Calculations on monoclinic HgCo2O4 (No. 11) with r2SCAN+U yield a calculated density of 7.97 g/cm3.
With r2SCAN meta-GGA, we obtain for RaBa (Fd-3m) a calculated density of 4.39 g/cm3, a cohesive energy of 1.74 eV per atom and a D(EF) of 1.16 per eV per atom.
Calculations on monoclinic MgBe4S5 (No. 5) with r2SCAN meta-GGA yield a calculated density of 2.31 g/cm3, a decomposition energy (negative if stable) of 50 meV per atom and a cohesive energy of 4.43 eV per atom.
Calculations on cubic Ba4Te3 (No. 220) with r2SCAN+rVV10 yield a calculated density of 5.60 g/cm3, a decomposition energy (negative if stable) of 83 meV per atom, a cohesive energy of 4.07 eV per atom and a D(EF) of 0.67 per eV per atom.
Calculations on Tl2HgF2 (I4/mmm) with optB86b-vdW yield a calculated density of 9.20 g/cm3 and a decomposition energy (negative if stable) of 19 meV per atom.
With r2SCAN+rVV10, we obtain for triclinic CsK2As7P4 (No. 2) a calculated density of 3.42 g/cm3, a decomposition energy (negative if stable) of 36 meV per atom and a cohesive energy of 3.05 eV per atom.
Calculations on orthorhombic Pb2BiVO6 (No. 36) with r2SCAN meta-GGA yield a calculated density of 7.77 g/cm3, a decomposition energy (negative if stable) of 7 meV per atom and a cohesive energy of 4.76 eV per atom.
With r2SCAN meta-GGA, we obtain for CdPb3 (Pm-3m) a calculated density of 10.43 g/cm3, a decomposition energy (negative if stable) of 52 meV per atom, a cohesive energy of 2.33 eV per atom and a D(EF) of 0.44 per eV per atom.
With r2SCAN+rVV10, we obtain for orthorhombic CaIn2Te3 (No. 71) a calculated density of 5.85 g/cm3, a decomposition energy (negative if stable) of 96 meV per atom, a cohesive energy of 3.34 eV per atom and a D(EF) of 0.35 per eV per atom.
With DFT-LDA, we obtain for KAu2 Laves phase (P63/mmc) a calculated density of 11.33 g/cm3 and a D(EF) of 0.24 per eV per atom.
Calculations on MgHgIn (Pmma) with r2SCAN meta-GGA yield a calculated density of 8.16 g/cm3, a cohesive energy of 1.65 eV per atom and a D(EF) of 0.36 per eV per atom.
With r2SCAN meta-GGA, we obtain for cubic CaBi (No. 221) a calculated density of 6.67 g/cm3, a decomposition energy (negative if stable) of 139 meV per atom, a cohesive energy of 2.98 eV per atom and a D(EF) of 0.66 per eV per atom.
Calculations on LiInI (C2/m) with r2SCAN meta-GGA yield a calculated density of 4.11 g/cm3, a decomposition energy (negative if stable) of 116 meV per atom, a cohesive energy of 2.56 eV per atom and a D(EF) of 0.18 per eV per atom.
Calculations on rock-salt scandium monoxide with r2SCAN meta-GGA yield a calculated density of 4.61 g/cm3, a decomposition energy (negative if stable) of 98 meV per atom, a cohesive energy of 6.55 eV per atom and a D(EF) of 0.45 per eV per atom.
Calculations on CsCl-type YbAg with r2SCAN meta-GGA yield a calculated density of 9.86 g/cm3, a decomposition energy (negative if stable) of -34 meV per atom, a cohesive energy of 2.79 eV per atom and a D(EF) of 1.02 per eV per atom. Experimentally, YbAg (Pm-3m) has a density of 9.36 g/cm³ (high-temperature form, CsCl type, X-ray density, X-ray diffraction).
Calculations on Li2B2S5 (Cmcm) with r2SCAN meta-GGA yield a calculated density of 1.82 g/cm3, a decomposition energy (negative if stable) of 7 meV per atom and a cohesive energy of 4.19 eV per atom.
Calculations on tetragonal Pd5CdAs (No. 123) with r2SCAN+rVV10 yield a calculated density of 10.72 g/cm3, a decomposition energy (negative if stable) of -40 meV per atom, a cohesive energy of 4.22 eV per atom and a D(EF) of 0.30 per eV per atom.
With r2SCAN meta-GGA, we obtain for tetragonal Hf2TcIr (No. 123) a calculated density of 15.62 g/cm3, a decomposition energy (negative if stable) of 24 meV per atom, a cohesive energy of 7.43 eV per atom and a D(EF) of 0.27 per eV per atom.
Calculations on hexagonal Ti3B4Sb (No. 187) with r2SCAN meta-GGA yield a calculated density of 5.76 g/cm3, a cohesive energy of 6.04 eV per atom and a D(EF) of 0.301 per eV per atom.
Calculations on tetragonal tantalum pentoxide (No. 139) with r2SCAN meta-GGA yield a calculated density of 7.40 g/cm3, a decomposition energy (negative if stable) of 38 meV per atom and a cohesive energy of 7.35 eV per atom. Experimentally, Ta2O5 (phase not stated) has a density of 8.2 g/cm³ (given as specific gravity) and a cohesive energy of 7.16 eV per atom (atomization enthalpy at 298 K, from measured heats, thermochemical cycle).
Calculations on cubic ZrBi (No. 221) with r2SCAN+rVV10 yield a calculated density of 10.42 g/cm3, a decomposition energy (negative if stable) of 195 meV per atom, a cohesive energy of 4.58 eV per atom and a D(EF) of 1.05 per eV per atom.
Calculations on rhombohedral Y2TiSb3 (No. 166) with GGA-PBE yield a calculated density of 5.98 g/cm3, a decomposition energy (negative if stable) of 77 meV per atom, a cohesive energy of 4.50 eV per atom and a D(EF) of 0.63 per eV per atom.
With r2SCAN+rVV10, we obtain for K2Ga6Se7 (P-6) a calculated density of 4.10 g/cm3 and a cohesive energy of 3.45 eV per atom.
With r2SCAN meta-GGA, we obtain for monoclinic AgCu5S4 (No. 8) a calculated density of 5.67 g/cm3, a cohesive energy of 3.60 eV per atom and a D(EF) of 0.659 per eV per atom.
With r2SCAN+rVV10, we obtain for CsU2Se6 (Immm) a calculated density of 6.83 g/cm3, a decomposition energy (negative if stable) of -21 meV per atom, a cohesive energy of 4.60 eV per atom and a D(EF) of 0.14 per eV per atom.
With r2SCAN+D3, we obtain for orthorhombic CaGa2Br4 (No. 65) a calculated density of 3.40 g/cm3 and a decomposition energy (negative if stable) of 92 meV per atom.
With GGA-PBEsol, we obtain for rhombohedral Mg3Ti4C3O4 (No. 166) a calculated density of 4.45 g/cm3 and a D(EF) of 0.15 per eV per atom.
With r2SCAN meta-GGA, we obtain for rhombohedral Y2CF (No. 166) a calculated density of 4.84 g/cm3, a decomposition energy (negative if stable) of 10 meV per atom, a cohesive energy of 6.02 eV per atom and a D(EF) of 0.28 per eV per atom.
Calculations on ScMgCu4 (F-43m) with GGA-PBE yield a calculated density of 6.06 g/cm3, a decomposition energy (negative if stable) of -31 meV per atom, a cohesive energy of 3.52 eV per atom and a D(EF) of 0.49 per eV per atom.
Calculations on ZnP2 (Pna21) with r2SCAN meta-GGA yield a calculated density of 3.59 g/cm3, a decomposition energy (negative if stable) of -120 meV per atom and a cohesive energy of 3.08 eV per atom. When ZnP2 (β, monoclinic, P21/c) is measured, the density is 3.55 g/cm³.
Calculations on orthorhombic K2GeI4 (No. 32) with GGA-PBE yield a calculated density of 3.50 g/cm3, a decomposition energy (negative if stable) of 20 meV per atom and a cohesive energy of 2.52 eV per atom.
With GGA-PBEsol, we obtain for tetragonal Ra2IrH4 (No. 139) a calculated density of 8.23 g/cm3 and a D(EF) of 0.27 per eV per atom.